r2SCAN+U gives ferrobustamite (Ca$_5$FeSi$_6$O$_{18}$) (at 300 K) a grain-interior phonon thermal conductivity parallel to a at 100 nm grain size of 3.5 W m⁻¹ K⁻¹, a grain-interior phonon thermal conductivity parallel to b at 100 nm grain size of 2.2 W m⁻¹ K⁻¹ and a lattice contribution to the thermal conductivity along c within one grain of size 100 nm of 2.4 W m⁻¹ K⁻¹.